Within SOGGA, Mg4HfZrFe2Rh8 in I4/mmm (remark: doubtful: it includes the strain energy of another functional's geometry) is found to have an enthalpy of mixing ΔH<sub>mix</sub> from the P4/mmm end members Mg<sub>2</sub>ZrFeRh<sub>4</sub> and Mg<sub>2</sub>HfFeRh<sub>4</sub> of 0.234 meV atom⁻¹.